DFT results

Formula & Symmetry & System & Theory & Shortest Li···Li pair distance d_min [angstrom] \\
\hline
Rh4LiSn7 & Imma & far pair & DFT-r2SCAN & 4.756 \\
LiPb5Cd2Te8 & P1 & close pair & DFT-PBEsol & 3.869 \\
Li2Ga22Ge3 & P1 & middle pair & DFT-PBEsol & 3.982 \\